DFT results

1. Ga₆Gd in P4/nbm: r2SCAN meta-GGA ΔE_f -0.3 eV atom⁻¹
2. Ni₆Bi₃S₅ in Cm: r2SCAN+rVV10 volume 17 Å^3/atom
3. TiMn₂Br₆ in P-31m: r2SCAN+U+rVV10 highest magnetic moment on any atom 4.55 Bohr magnetons, saturation magnetic polarisation J_s 0.00 T, energy gain of the FM state over the most stable alternative spin configuration -11 meV per magnetic atom
4. Hf₂SrBaO₆ in Pmc2₁: HSE06 hybrid DFT calculated minimum direct energy gap 5.49 eV